{"compound": "CdInGaO4", "space_group": "R3m", "method": "DFT (PBEsol)", "cell parameter a [Å]": 3.378, "c [Å]": 27.04, "ρ [g/cc]": 6.729, "average nearest-neighbor distance [Å]": 2.037, "mean bond length at the Ga site for 5-fold coordination [Å]": 1.949}
{"compound": "Cu3Zn3P4", "space_group": "P-43m", "system": "sulfur substitutional on phosphorus (S_P), 12.5% S", "method": "DFT (PBE)", "cell parameter a [Å]": 5.541, "average distance from the impurity site to the 6 nearest atoms [Å]": 2.478, "atomic volume change ΔΩ/Ω_0 [%]": 0.911}